Simulation summary

We ran r2SCAN on PuHF (space group P4/nmm) and found that its first-neighbor distance r(Pu–H) is 2.34 Å and its first-neighbor distance r(Pu–F) is 2.52 Å. When CaMg2Rh (space group Cmcm) is calculated with r2SCAN, the first-neighbor distance r(Mg–Rh) is 2.71 Å and the first-neighbor distance r(Ca–Rh) is 3.02 Å. When FeRb2Cl4 (space group I4/mmm, no. 139) is calculated with r2SCAN+U+rVV10, the first-neighbor distance r(Fe–Cl) is 2.46 Å and the first-neighbor distance r(Rb–Cl) is 3.24 Å. We ran r2SCAN+rVV10 on RbAg2CeCl8 (space group P-1) and found that its first-neighbor distance r(Ag–Cl) is 2.45 Å, its first-neighbor distance r(Ce–Cl) is 2.61 Å and its first-neighbor distance r(Rb–Cl) is 3.27 Å. When AlAuPd2 (space group P4/mmm, no. 123) is calculated with r2SCAN, the first-neighbor distance r(Pd–Al) is 2.57 Å and the first-neighbor distance r(Pd–Au) is 2.88 Å. We ran r2SCAN on VTe4O12 (space group P1, no. 1) and found that its first-neighbor distance r(V–O) is 1.82 Å and its first-neighbor distance r(Te–O) is 1.88 Å. When C18H18N2O (space group P-1, no. 2) is calculated with r2SCAN+rVV10, the first-neighbor distance r(C–H) is 1.08 Å, the first-neighbor distance r(C–N) is 1.32 Å, the first-neighbor distance r(C–O) is 1.35 Å and the minimum C–C interatomic distance is 1.37 Å. We ran r2SCAN on Nb2Rh2In (space group P4/mbm) and found that its first-neighbor distance r(Nb–Rh) is 2.67 Å and its minimum In–In interatomic distance is 2.96 Å. We ran r2SCAN on Bi2Pd8La (space group Immm, no. 71) and found that its minimum Pd–Pd interatomic distance is 2.51 Å, its first-neighbor distance r(La–Pd) is 2.75 Å and its first-neighbor distance r(Pd–Bi) is 2.85 Å. We ran r2SCAN+rVV10 on CuMg2Cl6 (space group C2/m) and found that its first-neighbor distance r(Cu–Cl) is 2.30 Å and its first-neighbor distance r(Mg–Cl) is 2.41 Å. We ran r2SCAN on Sn3Ni12Fe (space group P4/mmm, no. 123) and found that its first-neighbor distance r(Fe–Ni) is 2.46 Å, its minimum Ni–Ni interatomic distance is 2.46 Å and its first-neighbor distance r(Ni–Sn) is 2.59 Å. We ran r2SCAN+rVV10 on AuRb5O2S (space group P4/mmm, no. 123) and found that its first-neighbor distance r(Au–O) is 2.00 Å, its first-neighbor distance r(Rb–O) is 2.65 Å and its first-neighbor distance r(Rb–S) is 3.57 Å. We ran r2SCAN on Co2EuCeGe2C (space group Cm, no. 8) and found that its first-neighbor distance r(Co–C) is 1.77 Å, its first-neighbor distance r(Co–Ge) is 2.36 Å, its first-neighbor distance r(Ce–C) is 2.66 Å and its first-neighbor distance r(Eu–C) is 2.71 Å. We ran r2SCAN on AgCm3SnS7 (space group P63, no. 173) and found that its first-neighbor distance r(Sn–S) is 2.38 Å, its first-neighbor distance r(Ag–S) is 2.47 Å and its Cm–S nearest-neighbor distance is 2.79 Å. We ran r2SCAN on CuPr2O4 (space group Cmce, no. 64) and found that its first-neighbor distance r(Cu–O) is 1.90 Å and its first-neighbor distance r(Pr–O) is 2.34 Å. When AlIn2Mg (space group I-4m2, no. 119) is calculated with r2SCAN, the first-neighbor distance r(In–Al) is 3.08 Å and the first-neighbor distance r(Mg–In) is 3.08 Å. When MnRhIrAl (space group F-43m) is calculated with r2SCAN, the first-neighbor distance r(Mn–Ir) is 2.61 Å, the first-neighbor distance r(Mn–Rh) is 2.61 Å and the first-neighbor distance r(Rh–Al) is 2.61 Å. When Cu2InSeS2 (space group Cc) is calculated with r2SCAN, the first-neighbor distance r(Cu–S) is 2.25 Å, the first-neighbor distance r(Cu–Se) is 2.38 Å and the first-neighbor distance r(In–S) is 2.47 Å. When ordered Hf0.8Zr0.2C (space group I4/m, no. 87) is calculated with r2SCAN, the first-neighbor distance r(Hf–C) is 2.31 Å and the first-neighbor distance r(Zr–C) is 2.33 Å. When IrGa (space group P213) is calculated with r2SCAN, the first-neighbor distance r(Ir–Ga) is 2.50 Å. We ran r2SCAN+rVV10 on Pd3Ca4Sb8 (space group P-4m2, no. 115) and found that its first-neighbor distance r(Pd–Sb) is 2.57 Å, its minimum Sb–Sb interatomic distance is 3.13 Å, its first-neighbor distance r(Ca–Pd) is 3.22 Å and its first-neighbor distance r(Ca–Sb) is 3.28 Å. We ran r2SCAN on Ni2YGe2 (space group P4/nmm, no. 129) and found that its first-neighbor distance r(Ni–Ge) is 2.34 Å and its first-neighbor distance r(Y–Ge) is 3.08 Å. We ran r2SCAN on BiIrCa4 (space group C2/c, no. 15) and found that its first-neighbor distance r(Ca–Ir) is 2.90 Å and its first-neighbor distance r(Ca–Bi) is 3.31 Å. When Ba21Ge2O5 (space group Fd-3m) is calculated with r2SCAN, the first-neighbor distance r(Ba–O) is 2.66 Å, the first-neighbor distance r(Ba–Ge) is 3.75 Å and the minimum Ba–Ba interatomic distance is 3.76 Å.